Simulation summary

formula; space group; method; result
CaGeO3 garnet; -; G0W0 with the Bethe-Salpeter equation (from r²SCAN); "lowest direct exciton energy (G0W0+BSE) 5.26 eV; theoretical binding energy of the exciton associated with the optical gap 0.39 eV"
Al2MgS4; R-3m; rev-vdW-DF2; E_form -1.3 eV atom⁻¹